* aqueous half-reaction [MoO3F2(H2O)]²⁻ + H⁺ + e⁻ ⇌ [MoOF2(OH)3]²⁻: LC-ωPBE-D3(BJ)/SMD//B3LYP-D4 with no outer waters (remark: the same calculation in ωB97M-V/SMD missed its lab check; the method's mean absolute error on like measurements is 0.44 V) standard electrode potential vs SHE 0.26 V
* the aqueous half-reaction [Ge(OH)3(H2O)2]⁺ + 2 H⁺ + 2 e⁻ ⇌ [Ge(OH)(H2O)3]⁺ + H2O: ωB97M-V/C-PCM//B3LYP-D4 with no outer waters (remark: the same calculation in ωB97M-V/SMD missed its lab check) standard electrode potential vs SHE -0.04 V
* half-cell reaction [Ru(OH)3(H2O)3]⁺ + H⁺ + e⁻ → [Ru(OH)2(H2O)4]⁺ in water: ωB97M-V/SMD//B3LYP-D4 with no outer waters (remark: this method missed its lab check; the method's mean absolute error on like measurements is 0.49 V) standard electrode potential vs SHE 1.13 V
* aqueous half-reaction [RuO2F2(H2O)2] + 2 e⁻ ⇌ [RuF2(OH)4]²⁻: PBE0-D3(BJ)/SMD//B3LYP-D4 with 12 explicit outer waters (remark: the method's mean absolute error on like measurements is 0.19 V) standard electrode potential vs SHE 1.02 V
* aqueous half-reaction [Fe(NH3)6]³⁺ + e⁻ ⇌ [Fe(NH3)6]²⁺: PBE0-D3(BJ)/SMD//B3LYP-D4 with no outer waters and a literature proton hydration energy (remark: the same calculation in ωB97M-V/SMD missed its lab check; the method's mean absolute error on like measurements is 0.38 V) standard electrode potential vs SHE 0.92 V
* aqueous half-reaction [MoO2F3(H2O)]⁻ + e⁻ ⇌ [MoOF3(OH)2]²⁻: r²SCAN-D4/SMD//B3LYP-D4 with 12 explicit outer waters (remark: the method's mean absolute error on like measurements is 0.30 V) standard electrode potential vs SHE -0.44 V
* aqueous half-reaction [SeO3(OH)]⁻ + 2 H⁺ + 2 e⁻ ⇌ [SeO2(OH)]⁻ + H2O: r²SCAN-D4/SMD//B3LYP-D4 with 12 explicit outer waters (remark: the method's mean absolute error on like measurements is 0.30 V) standard electrode potential vs SHE 0.81 V
* aqueous half-reaction [RuO2(H2O)4]²⁺ + 2 H⁺ + 2 e⁻ ⇌ [RuO(H2O)5]²⁺: PBE0-D3(BJ)/SMD//B3LYP-D4 with no outer waters (remark: the same calculation in ωB97M-V/SMD missed its lab check; the method's mean absolute error on like measurements is 0.38 V) standard electrode potential vs SHE 1.51 V
* aqueous half-reaction [Pt(OH)4(H2O)2] + 2 H⁺ + 2 e⁻ ⇌ [Pt(OH)2(H2O)2] + 2 H2O: DLPNO-CCSD(T)/CBS//B3LYP-D4 plus ωB97M-V/SMD solvation with no outer waters (remark: the same calculation in ωB97M-V/SMD missed its lab check; the method's mean absolute error on like measurements is 0.29 V) standard electrode potential vs SHE 1.04 V
* the aqueous half-reaction [Cu(CHN4)(H2O)4]⁺ + e⁻ ⇌ [Cu(CHN4)(H2O)2] + 2 H2O, ligand, in any protonation state: tetrazolate: ωB97M-V/SMD//B3LYP-D4 with no outer waters and a literature proton hydration energy (remark: this method missed its lab check; the method's mean absolute error on like measurements is 0.49 V; a structure keeps a stray imaginary mode) standard electrode potential vs SHE 0.72 V
* aqueous half-reaction [CrF(H2O)5]²⁺ + e⁻ ⇌ [CrF(H2O)5]⁺: ωB97M-V/SMD//B3LYP-D4 with no outer waters and a literature proton hydration energy (remark: this method missed its lab check; the method's mean absolute error on like measurements is 0.49 V) standard electrode potential vs SHE 0.03 V
* aqueous [Mo(OH)3(H2O)3]⁺/[Mo(OH)3(H2O)3] redox couple: ωB97M-V/C-PCM//B3LYP-D4 with no outer waters and a literature proton hydration energy (remark: the same calculation in ωB97M-V/SMD missed its lab check) standard electrode potential vs SHE -0.49 V
* aqueous half-reaction [MoO2F(OH)(H2O)2] + H⁺ + e⁻ ⇌ [MoOF(OH)2(H2O)2]: PBE0-D3(BJ)/SMD//B3LYP-D4 with 12 explicit outer waters (remark: the method's mean absolute error on like measurements is 0.19 V) standard electrode potential vs SHE 0.26 V
* aqueous half-reaction [Co(NH3)4(H2O)2]³⁺ + e⁻ ⇌ [Co(NH3)4(H2O)2]²⁺: r²SCAN-D4/SMD//B3LYP-D4 with no outer waters and a literature proton hydration energy (remark: the same calculation in ωB97M-V/SMD missed its lab check; the method's mean absolute error on like measurements is 0.26 V) standard electrode potential vs SHE 0.45 V
* aqueous half-reaction [MoF5(H2O)] + e⁻ ⇌ [MoF5(H2O)]⁻: PBE0-D3(BJ)/SMD//B3LYP-D4 with 12 explicit outer waters (remark: the method's mean absolute error on like measurements is 0.19 V) standard electrode potential vs SHE 0.97 V
* aqueous half-reaction [Cu(C6H5O7)(H2O)3]⁻ + e⁻ ⇌ [Cu(C6H5O7)(H2O)]²⁻ + 2 H2O, ligand, in any protonation state: citrate: PBE0-D3(BJ)/SMD//B3LYP-D4 with 12 explicit outer waters (remark: the method's mean absolute error on like measurements is 0.19 V) standard electrode potential vs SHE -0.24 V
* aqueous half-reaction [CeF3(H2O)5]⁺ + e⁻ ⇌ [CeF3(H2O)3] + 2 H2O: ωB97M-V/SMD//B3LYP-D4 with 12 explicit outer waters (remark: the method's mean absolute error on like measurements is 0.19 V) standard electrode potential vs SHE 1.02 V
* aqueous half-reaction [CuF3(H2O)]⁻ + e⁻ ⇌ [CuF3]²⁻ + H2O: ωB97M-V/C-PCM//B3LYP-D4 with no outer waters and a literature proton hydration energy (remark: the same calculation in ωB97M-V/SMD missed its lab check) standard electrode potential vs SHE -0.50 V
* the aqueous half-reaction [Ir(OH)2(H2O)4]²⁺ + e⁻ ⇌ [Ir(OH)2(H2O)4]⁺: LC-ωPBE-D3(BJ)/SMD//B3LYP-D4 with no outer waters and a literature proton hydration energy (remark: the same calculation in ωB97M-V/SMD missed its lab check; the method's mean absolute error on like measurements is 0.44 V) standard electrode potential vs SHE 1.03 V
* aqueous half-reaction [Au(C2O4)(H2O)2]⁺ + 2 e⁻ ⇌ [Au(C2O4)(H2O)]⁻ + H2O, ligand, in any protonation state: oxalate: ωB97M-V/SMD//B3LYP-D4 with 12 explicit outer waters plus a DLPNO-CCSD(T) correction found without them (remark: the method's mean absolute error on like measurements is 0.09 V) standard electrode potential vs SHE 1.10 V
* the aqueous half-reaction [Au(OH)4]⁻ + 2 H⁺ + 2 e⁻ ⇌ [Au(OH)2]⁻ + 2 H2O: r²SCAN-D4/SMD//B3LYP-D4 with no outer waters (remark: the same calculation in ωB97M-V/SMD missed its lab check; the method's mean absolute error on like measurements is 0.26 V) standard electrode potential vs SHE 0.93 V
* the aqueous half-reaction [SbF(OH)5]⁻ + 2 H⁺ + 2 e⁻ ⇌ [SbF(OH)3]⁻ + 2 H2O: PBE0-D3(BJ)/SMD//B3LYP-D4 with 12 explicit outer waters (remark: the method's mean absolute error on like measurements is 0.19 V) standard electrode potential vs SHE 0.53 V
* aqueous half-reaction [MoOF2(OH)(H2O)2] + e⁻ ⇌ [MoF2(OH)3(H2O)]⁻: ωB97M-V/SMD//B3LYP-D4 with 12 explicit outer waters (remark: the method's mean absolute error on like measurements is 0.19 V) standard electrode potential vs SHE -0.45 V
* 2H⁺/2e⁻ reduction of [SbF2(OH)4]⁻ to [SbF2(OH)2]⁻ and 2 H2O in water: ωB97M-V/SMD//B3LYP-D4 with 12 explicit outer waters (remark: the method's mean absolute error on like measurements is 0.19 V) standard electrode potential vs SHE 0.49 V
* aqueous half-reaction [Cu(OH)4]⁻ + H⁺ + e⁻ ⇌ [Cu(OH)3(H2O)]⁻: LC-ωPBE-D3(BJ)/SMD//B3LYP-D4 with no outer waters (remark: the same calculation in ωB97M-V/SMD missed its lab check; the method's mean absolute error on like measurements is 0.44 V) standard electrode potential vs SHE 1.56 V
* the aqueous half-reaction [VO2F2]⁻ + H2O + H⁺ + e⁻ ⇌ [VOF2(OH)(H2O)]⁻: r²SCAN-D4/SMD//B3LYP-D4 with 12 explicit outer waters (remark: the method's mean absolute error on like measurements is 0.30 V) standard electrode potential vs SHE 0.51 V
* aqueous half-reaction [MoCl(OH)4(H2O)]⁻ + H⁺ + e⁻ ⇌ [MoCl(OH)3(H2O)2]⁻: PBE0-D3(BJ)/SMD//B3LYP-D4 with no outer waters (remark: the same calculation in ωB97M-V/SMD missed its lab check; the method's mean absolute error on like measurements is 0.38 V; a structure keeps a stray imaginary mode) standard electrode potential vs SHE -0.55 V
* aqueous half-reaction [CrO3F2]²⁻ + H2O + 3 H⁺ + 3 e⁻ ⇌ [CrF2(OH)3(H2O)]²⁻: r²SCAN-D4/SMD//B3LYP-D4 with 12 explicit outer waters (remark: the method's mean absolute error on like measurements is 0.30 V) standard electrode potential vs SHE 1.00 V
* aqueous half-reaction [Ru(NH3)6]³⁺ + e⁻ ⇌ [Ru(NH3)6]²⁺: ωB97M-V/C-PCM//B3LYP-D4 with no outer waters and a literature proton hydration energy (remark: the same calculation in ωB97M-V/SMD missed its lab check) standard electrode potential vs SHE 0.61 V
* aqueous half-reaction [WO(OH)(H2O)4]²⁺ + H⁺ + e⁻ ⇌ [W(OH)2(H2O)4]²⁺: ωB97M-V/SMD//B3LYP-D4 with 12 explicit outer waters (remark: the method's mean absolute error on like measurements is 0.19 V) standard electrode potential vs SHE -0.53 V
* aqueous half-reaction [Fe(C2H7NO)(H2O)5]³⁺ + e⁻ ⇌ [Fe(C2H7NO)(H2O)4]²⁺ + H2O, ligand, in any protonation state: ethanolamine: LC-ωPBE-D3(BJ)/SMD//B3LYP-D4 with no outer waters and a literature proton hydration energy (remark: the same calculation in ωB97M-V/SMD missed its lab check; the method's mean absolute error on like measurements is 0.44 V) standard electrode potential vs SHE 1.51 V
* half-cell reaction [VOCl(H2O)4]⁺ + H⁺ + e⁻ → [VCl(OH)(H2O)4]⁺ in water: r²SCAN-D4/SMD//B3LYP-D4 with no outer waters (remark: the same calculation in ωB97M-V/SMD missed its lab check; the method's mean absolute error on like measurements is 0.26 V) standard electrode potential vs SHE 0.06 V